{"formula": "CsIF6", "sg": "R-3", "xc": "DFT (LDA)", "remark": "doubtful", "hole mass (harmonic mean over directions) [m_e]": 3.980}
{"formula": "CdMg2Te4Zn", "sg": "Pmm2", "xc": "r²SCAN+D3(BJ)-ATM", "hole mass (harmonic mean over directions) [m_e]": 0.338}
{"formula": "BaO3Zn2", "sg": "Immm", "xc": "PBEsol+D3", "hole mass (harmonic mean over directions) [m_e]": 0.890}
{"formula": "LiAlSe2", "sg": "R-3m", "xc": "SCAN", "hole mass (harmonic mean over directions) [m_e]": 0.510}
{"formula": "AlGaLi2Se4", "sg": "I-42m", "xc": "DFT-HSE06", "remark": "doubtful", "hole mass (harmonic mean over directions) [m_e]": 1.068}
{"formula": "AlGa2N4Sc", "sg": "Pmm2", "xc": "DFT-r2SCAN", "remark": "doubtful", "hole mass (harmonic mean over directions) [m_e]": 1.369}
{"formula": "Cl4GaMoO", "sg": "C2", "xc": "DFT-HSE06", "hole mass (harmonic mean over directions) [m_e]": 1.064, "largest spin moment on one atom [μB]": 0.476}
{"formula": "Br4Ca3PbTe2", "sg": "Pm", "xc": "rVV10", "hole mass (harmonic mean over directions) [m_e]": 0.705, "shear modulus (Hill average) [GPa]": 11.64, "Young's modulus (Hill average) [GPa]": 29.84, "highest zone-centre vibration of the computed cell [cm⁻¹]": 209.9, "energy of mixing from Pb2TeBr2 and Ca2TeBr2 in the R-3m structure [meV/atom]": 1.064, "Poisson's ratio (Hill average)": 0.282}
{"formula": "AsBa2Ca2Li4Sb3", "sg": "Cm", "xc": "DFT-PBEsol", "remark": "doubtful: it relaxed to a cell whose proportions differ from the given one's by over 8%", "hole mass (harmonic mean over directions) [m_e]": 0.164, "shear modulus (Hill average) [GPa]": 29.44, "Young's modulus (Hill average) [GPa]": 70.12, "highest zone-centre vibration of the computed cell [cm⁻¹]": 396.1, "energy of mixing from Li2BaCaAs2 and Li2BaCaSb2 in the P-3m1 structure [meV/atom]": 10.02, "Poisson's ratio (Hill average)": 0.191}
{"formula": "AsCa4F2P", "sg": "Pmm2", "xc": "MS0", "hole mass (harmonic mean over directions) [m_e]": 0.396}
{"formula": "BeHgS2", "sg": "P-4m2", "xc": "GLLB-SC", "hole mass (harmonic mean over directions) [m_e]": 0.389}
{"formula": "AlBeP3Si", "sg": "Cc", "xc": "DFT-HSE06", "hole mass (harmonic mean over directions) [m_e]": 0.420}
{"formula": "Sr3Al2O6", "sg": "I4/mmm", "xc": "DFT-r2SCAN", "hole mass (harmonic mean over directions) [m_e]": 1.093}
{"formula": "Hg4Se5Sn", "sg": "I-4", "xc": "DFT (LDA)", "hole mass (harmonic mean over directions) [m_e]": 1.592}
{"formula": "Ba2YAu5S6", "sg": "C2/m", "xc": "optB88-vdW", "hole mass (harmonic mean over directions) [m_e]": 0.539}
{"formula": "CaO3Pb", "sg": "C2/m", "xc": "DFT-r2SCAN", "hole mass (harmonic mean over directions) [m_e]": 2.211}
{"formula": "AgCaSe3Y", "sg": "Cmcm", "xc": "DFT-r2SCAN", "hole mass (harmonic mean over directions) [m_e]": 0.550}
{"formula": "stannite Ag2GeS4Zn", "xc": "SG4", "hole mass (harmonic mean over directions) [m_e]": 0.278}
{"formula": "Li3NbO9Ta2", "sg": "Cmmm", "xc": "DFT-r2SCAN", "remark": "doubtful", "hole mass (harmonic mean over directions) [m_e]": 1.637}
{"formula": "P2STe2", "sg": "R-3m", "xc": "r²SCAN+D3(BJ)", "hole mass (harmonic mean over directions) [m_e]": 0.250}
{"formula": "CsAuS3", "sg": "C2/c", "xc": "rSCAN", "remark": "doubtful", "hole mass (harmonic mean over directions) [m_e]": 1.713}
{"formula": "RbAgSc2S4", "sg": "P-6m2", "xc": "HLE17", "remark": "doubtful", "hole mass (harmonic mean over directions) [m_e]": 0.723}
{"formula": "GaAl3BAs5", "sg": "R3m", "xc": "DFT-PBEsol", "remark": "doubtful: the gap is so narrow that the bands may be inverted", "hole mass (harmonic mean over directions) [m_e]": 0.145}
{"formula": "Cl5K2Sc", "sg": "P4/mmm", "xc": "DFT-PBEsol", "remark": "doubtful", "hole mass (harmonic mean over directions) [m_e]": 1.414}